With HISS, we obtain for Cu6Ga5Sc3 (C2/m) an electronic density of states near the Fermi level (within about 0.4 eV) of 0.362 states/eV per atom.
With PBEsol, we obtain for a (1 0 0) slab of ferrous sulphate (FeSO4) (Pmn21) (8.9-Å-thick slab) (remark: not the ground state) a VBM depth below vacuum of 5.1 eV.
Calculations on a neutral Zr vacancy (V_Zr) (next to 3 Hf, 12 Zn and 1 Zr) in ordered Hf0.25Zr0.75Zn2 (P3m1) (36-atom supercell) with r2SCAN+D3(BJ) yield an electronic density of states near the Fermi level (within about 0.4 eV) of 0.798 states/eV per atom.
Calculations on Pb2SnSrTe4 (P4/mmm) with LAK yield a calculated widest DOS gap near the Fermi level E_F of 1.019 eV and a calculated HOMO-LUMO energy gap ΔE_HL of 1.019 eV.
Calculations on neutral antisite Pt on the Ge sublattice (Pt_Ge) (site 1 of 3) in ordered TiPtGe0.75Si0.25 (Cm) (36-atom supercell) with r²SCAN yield an average outward breathing displacement of the defect's nearest neighbours of 0.119 Å and a largest displacement of a host atom of 0.142 Å.
Calculations on Ag replacing Ir (Ag_Ir) in ordered CaIrGa0.5Al0.5 (C2/c) (substituted fraction x = 1/8) with r²SCAN (remark: doubtful) yield a substitutional energy of 1.1 eV.
Calculations on Hf2N4ScZr (P2/m) with LDA yield an electronic density of states near the Fermi level (within about 0.4 eV) of 0.289 states/eV per atom.
With r2SCAN+D3(BJ), we obtain for N substituting for S (site 1 of 3) in NbW3S3Se5 (P3m1) (1 in 9) an electronic density of states near the Fermi level (within about 0.4 eV) of 0.296 states/eV per atom.
With r²SCAN, we obtain for a neutral Ru vacancy (V_Ru) (14-fold site) in Al3CoNi2Ru2 (R3m) (32-atom supercell) an average outward breathing displacement of the defect's nearest neighbours of -0.026 Å and a largest displacement of a host atom of 0.139 Å.
With HSE06, we obtain for BS4SrY (P21/m) a calculated widest DOS gap near the Fermi level E_F of 2.625 eV and a calculated HOMO-LUMO energy gap ΔE_HL of 2.625 eV.
Calculations on VFeMo6B8 (Cm) with HISS (remark: doubtful: it includes the strain energy of another functional's geometry) yield a mixing energy relative to VMo3B4 and FeMo3B4 in the Pm structure of -5.498 meV atom⁻¹.
Calculations on Ga3Ge2RuSc3 (P31m) with HSE06 yield an electronic density of states near the Fermi level (within about 0.4 eV) of 0.183 states/eV per atom.
Calculations on Ge replacing Al (Ge_Al) (site 1 of 3) in Al3Ga3P4Sb2 (Cm) (substituted fraction x = 1/9) with HSE06 yield a calculated widest DOS gap near the Fermi level E_F of 0.917 eV and a calculated HOMO-LUMO energy gap ΔE_HL of 0.000 eV.
With r²SCAN, we obtain for a (0 0 1) slab of Br3HgRb (C2/m) (20.4-Å-thick slab) an electron affinity of 3.9 eV.
Calculations on neutral antisite Zr on the Pd sublattice (Zr_Pd) in AgPd2Zr (P4/mmm) (32-site supercell, all Δμ = 0 relative to the elemental phases) with PBEsol yield an E_f of 2.0 eV.
With LDA, we obtain for AlKS2 (C2/c) (remark: doubtful: it includes the strain energy of another functional's geometry) a heat of formation of -1.4 eV/atom.
With PBEsol, we obtain for a neutral In-on-Zn antisite (site 2 of 3) in La2Pt3Zn4In (P-4m2) (30-atom cell) an electronic density of states near the Fermi level (within about 0.4 eV) of 0.555 states/eV per atom.
Calculations on a (0 0 1) slab of CaLiSb (Pnma) (12.3-Å-thick slab) with WC yield an electron affinity of 1.3 eV.
Calculations on a neutral Ge vacancy (V_Ge) (7-fold site) in Ge7Ru3 (Im-3m) (40-atom host supercell, Ge-rich regime) with LDA (remark: doubtful: it includes the strain energy of another functional's geometry) yield an E_f of 2.6 eV.
Calculations on Zn replacing Ga (Zn_Ga) (next to 6 Ga, 1 Pd and 7 Ru) in Ga6PdRu5 (C2/m) (substituted fraction x = 1/12) with PBEsol yield a substitutional energy of 0.8 eV.
Calculations on neutral antisite Ge on the Si sublattice (Ge_Si) (next to 2 Ge and 2 Sn) in Ge4SiSn (P1) (24-atom supercell) with SCAN yield an electronic density of states near the Fermi level (within about 0.4 eV) of 0.043 states/eV per atom.
With r²SCAN, we obtain for a (0001) slab of neptunium(III) bromide (NpBr3) (P63/m) (8.7-Å-thick slab) a largest on-site spin moment of 3.949 μ_B.
With PET-OMat-S (machine-learned potential), we obtain for Hf replacing Zr (Hf_Zr) in GeMg2Rh4Zr (P4/mmm) (substituted fraction x = 1/4) a substitutional energy of -0.3 eV.
Calculations on neutral antisite Ni on the Pt sublattice (Ni_Pt) in Ni3Pt (Cmmm) (32-atom supercell) with r2SCAN+rVV10 yield an electronic density of states near the Fermi level (within about 0.4 eV) of 1.099 states/eV per atom, a near-E_F spin polarization of -72.87 %, a total spin magnetic moment of the cell of 22.6 μ_B and a largest on-site spin moment of 0.875 μ_B.